Computed values

When vanadium tungsten silicide (VW<sub>2</sub>Si<sub>6</sub>) (Immm) is calculated with PBE (remark: doubtful: it includes the strain energy of another functional's geometry), the heat of formation is -0.3 eV per atom. When a (10-10) film of NbN (about 8 Å thick) is calculated with LDA, the work function is 3.9 eV. We ran r²SCAN on a (010)-oriented surface of strontium phosphide (Sr<sub>3</sub>P<sub>4</sub>) (Fdd2) (12.9 Å thick) and found that its surface energy γ is 0.6 J/m². We ran r²SCAN on Ge substituting for Pb (site 1 of 4) in Pb6S5Se (P2/m) (1 in 12) and found that its energy of substitution is 1.2 eV. When Al<sub>4</sub>PAsSb<sub>2</sub> (Cm) is calculated with r²SCAN, the heat of formation is -0.4 eV per atom. We ran PBEsol on a sheet of VSe2 and found that its density of states within about 0.4 eV of the Fermi energy is 0.625 states/eV per atom. We ran PBE on the (10-11) surface of TaN (P-62m) (4.9 Å film) (remark: doubtful: it includes the strain energy of another functional's geometry) and found that its surface energy γ is 2.3 J/m². We ran AM05 on a (110)-oriented surface of W-Ni compound WNi (P4/mmm) (3.7 Å thick) (remark: doubtful: it includes the strain energy of another functional's geometry) and found that its surface energy γ is 3.2 J/m². We ran PBEsol on a (100)-oriented surface of gallium aluminum antimonide (Ga<sub>2</sub>Al<sub>3</sub>Sb<sub>5</sub>) (C2) (19.4 Å thick) and found that its electron affinity (EA) is 4.1 eV. We ran PBE on a neutral vacant Ga site (Va<sub>Ga</sub>) (site 3 of 3) in scandium gallium aluminum nitride (ScGa<sub>3</sub>Al<sub>2</sub>N<sub>6</sub>) (Cm) (simulation box of 36 atoms) and found that its average displacement of first-nearest-neighbor atoms away from the defect site is 0.233 Å and its maximum change in position of a host atom is 0.246 Å. When a sheet of HfSSe (P3m1) (3 layers) is calculated with PBE, the E<sub>vac</sub> − E<sub>VBM</sub> is 5.7 eV. When a (100)-oriented surface of cesium copper niobium selenide (Cs<sub>2</sub>CuNbSe<sub>4</sub>) (Fddd) (4.3 Å thick) is calculated with PBEsol, the surface energy γ is 0.9 J/m². When tungsten tantalum telluride (WTaTe<sub>4</sub>) (P-6m2) is calculated with rev-vdW-DF2, the density of states within about 0.4 eV of the Fermi energy is 0.451 states/eV per atom. When a (001) film of Ta2NbGe6 (about 14 Å thick ({0001} on the underlying hexagonal axes), with Ti for the outermost Ta) is calculated with PBE, the mean nearest-neighbour (NN) spacing is 2.634 Å, the thickness d from the bottommost to the topmost atom is 11.63 Å and the substituent–host NN distance in the slab is 2.583 Å. When W2TeSSe2 (Pm) is calculated with GW (G0W0 from PBE), the calculated band-gap energy is 1.2 eV. We ran r2SCAN+rVV10 on a two-dimensional crystal of SnPbSe<sub>2</sub>Te (R3m) (3-layer-thick film) and found that its cleavage energy is 0.4 J/m².